Calculated properties

When hexagonal NiRbCsC2 [P-6m2, No. 187] is calculated with r²SCAN+rVV10 (remark: doubtful), the electron effective mass m* is 0.30 m0.

When tetragonal Pb4CdS5 [I4/mmm, No. 139] (uniaxially strained by -1% along [100]) is calculated with r2SCAN, the electron effective mass m* is 0.26 m0.

We ran TASK on tetragonal Al2GeS [I-42d, No. 122] (at 4 GPa) and found that its electron effective mass m* is 0.29 m0.

We ran r2SCAN on monoclinic Cd2MgTe3 [Cc, No. 9] (+1% axial strain along [010] at fixed cross-section) and found that its electron effective mass m* is 0.14 m0.

When C4H6O2 [P21/c] (at 6 GPa) is calculated with rMS-RPBEl (remark: doubtful), the electron effective mass m* is 5.97 m0.

When rhombohedral ordered W0.5Mo0.5O3 [R3m, No. 160] (-1.5% biaxial strain parallel to (0001)) is calculated with MS2, the electron effective mass m* is 0.78 m0.

When monoclinic C4H3P3 [Pc, No. 7] is calculated with LDA (remark: doubtful), the electron effective mass m* is 0.98 m0.

We ran r2SCAN on Cs3YF6 [Fm-3m] and found that its electron effective mass m* is 0.48 m0.

When C2As2F12N2Te4 [P21/c] (at 4 GPa) is calculated with HSE06+D3(BJ), the electron effective mass m* is 1.16 m0.

When orthorhombic ordered In0.75Ga0.25Te0.5S0.5 [F222, No. 22] is calculated with r2SCAN (remark: doubtful: the gap is so narrow that the bands may be inverted), the electron effective mass m* is 0.66 m0.

We ran r2SCAN on rhombohedral AlNaSSe [R3m, No. 160] and found that its electron effective mass m* is 0.39 m0.

We ran HSE06+D3 on CS14 [R-3m] and found that its electron effective mass m* is 0.67 m0.